Computed values

According to PBEsol, Ga substituting for Hf in HfV2MoO10 (space group Pmn21) (1 in 4) has a net spin moment of the cell of 0.998 μB and a largest spin moment on one atom of 0.168 μB.
According to optB88-vdW, Co<sub>Sn</sub><sup>0</sup> in trigonal Zr<sub>3</sub>CoAl<sub>3</sub>Sn<sub>2</sub> (space group P31m, trigonal) (27 atoms/cell) has a net spin moment of the cell of 0.006 μB and a largest spin moment on one atom of 0.001 μB.
According to r2SCAN+rVV10, V<sub>N</sub><sup>0</sup> (site 2 of 4) in trigonal GaAl<sub>5</sub>N<sub>4</sub>P<sub>2</sub> (space group P3m1, trigonal) (36 atoms/cell) (remark: doubtful) has a net spin moment of the cell of 0.463 μB and a largest spin moment on one atom of 0.020 μB.
According to r2SCAN, a neutral Tl-on-Ta antisite in Fr2TlTaO4 (space group Imm2) (32-atom cell) has a net spin moment of the cell of 2 μB and a largest spin moment on one atom of 0.464 μB.
According to PBEsol, a neutral Co vacancy (site 2 of 2) in Co3C2Se2O10 (space group C2/m) (34-atom cell) (remark: doubtful: the moment doesn't fit the electron count, so bands are partly filled on this k-mesh) has a net spin moment of the cell of 9.5 μB and a largest spin moment on one atom of 2.532 μB.
At the r2SCAN+D4 level, Hg<sub>Li</sub> in rhombohedral lithium antimony hexafluoride (LiSbF<sub>6</sub>) (space group R-3, rhombohedral) (1-in-4 replacement) shows a net spin moment of the cell of 1 μB and a largest spin moment on one atom of 0.372 μB.
According to r2SCAN, Cu<sub>Fe</sub> in tetragonal KFeAs (space group P4/nmm, tetragonal) (1-in-8 replacement) (remark: doubtful) has a net spin moment of the cell of 16.43 μB and a largest spin moment on one atom of 2.513 μB.
At the PBEsol level, P<sub>S</sub> in rhombohedral CsLaS<sub>2</sub> (space group R-3m, rhombohedral) (1-in-14 replacement) shows a net spin moment of the cell of 1 μB and a largest spin moment on one atom of 0.240 μB.
At the r2SCAN level, Al substituting for V in MgV2P2O10 (space group C2/m) (1 in 6) shows a net spin moment of the cell of 4 μB and a largest spin moment on one atom of 0.788 μB.
At the PBEsol level, Pt<sub>V</sub><sup>0</sup> in a sheet of PtV<sub>2</sub>Te<sub>6</sub> (27 atoms/cell) (remark: doubtful) shows a net spin moment of the cell of 0.000 μB.
At the r2SCAN+D3(BJ)-ATM level, Y substituting for Ca in CaB2H8 (space group P42/m) (1 in 4) shows a net spin moment of the cell of 1 μB and a largest spin moment on one atom of 0.226 μB.
According to r2SCAN, Ta<sub>Li</sub> (site 2 of 2) in hexagonal dilithium peroxide (space group P6<sub>3</sub>/mmc, hexagonal) (1-in-16 replacement) (remark: doubtful) has a net spin moment of the cell of 0.003 μB.